The point defect Zr_V in Nb2VMo intermetallic (space group F-43m, #216) (on 1 of 8 sublattice sites) was studied in LDA, where its DOS near E_F (about ±0.4 eV) equals 1.239 states/eV per atom.
Within HSE06, BaZrP2 (space group R-3m) is found to have a DOS near E_F (about ±0.2 eV) of 0.090 states/eV per atom.
a L12 Rh3V(311) slab (6.8 Å thick film) was studied in r2SCAN, where its surface energy σ equals 2.82 J/m^2.
A nanosheet of tin platinum selenide SnPtSe4 (space group C2/m, #12) (1-layer) was studied in r2SCAN+rVV10, where its conduction-band effective mass equals 0.44 m0.
Within HSE06, RuCo2PtAl4 (space group R-3m) (remark: doubtful: it includes the strain energy of another functional's geometry) is found to have a formation enthalpy of -0.76 eV per atom.
Within HSE06, the point defect B_C (next to 3 Mo and 3 Ta) in Mo5Ta2C3N4 (space group P-6m2, #187) (x_B = 16.7%) is found to have a DOS near E_F (about ±0.4 eV) of 0.351 states/eV per atom.
Within LDA, a neutral Mg-on-Ni antisite in Mg3Ni2Ga (space group Fd-3m) (24-atom cell) is found to have a DOS near E_F (about ±0.4 eV) of 0.413 states/eV per atom.
Within vdW-DF-C09, the (100) surface of KMnTe2 (space group I-4m2) (4.3 Å film) is found to have a magnetic moment of 1.00 μ_B/atom.
Within r2SCAN, the (101) surface plane of SrNi4Sn2 intermetallic (space group I4/mcm, #140) (5.5 Å thick film) is found to have an avg. NN distance r_NN of 2.499 Å, a distance between the top and bottom atomic planes of the slab of 4.450 Å and a minimum distance between any two atoms of 2.301 Å.
TiMn2Pt intermetallic (space group P4/mmm, #123) was studied in r2SCAN, where its DOS near E_F (about ±0.4 eV) equals 0.913 states/eV per atom and its highest spin moment of any atom equals 3.778 μB.
A (10-10)-oriented film of iron boride FeB2 (approximately 10 Å thick, with Ru on the outermost Fe sites) was studied in LDA, where its vacuum work function equals 5.06 eV.
ZrAg4 (space group C2/m) was studied in LDA, where its DOS near E_F (about ±0.4 eV) equals 0.410 states/eV per atom.